Calculations on Ba2N2Br (space group C2/c) (-2.4% uniaxial strain along [100], other dimensions held) with HSE06 yield a calculated band gap of 0.00 eV.
With TM, we obtain for orthorhombic InB₃P₂As₂ (space group No. 38) a calculated band gap of 0.00 eV.
With WC, we obtain for Ag3Te2 (space group P4mm) a calculated band gap of 0.00 eV.
Calculations on trigonal In₂AlN₃ (space group No. 156) (at 10 GPa) with B1WC yield a calculated band gap of 1.58 eV.